Computed values

Within ωB97X-D3(BJ), gaseous La(OH)(OiPr)2⁻ (doublet, anion of: hydroxodiisopropoxolanthanum) is found to have a distance from the lanthanum centre to a ligand oxygen atom of 2.227 Å, a θ_min(O–La–O) of 105 degrees and a maximum O-La-O angle of 109 degrees.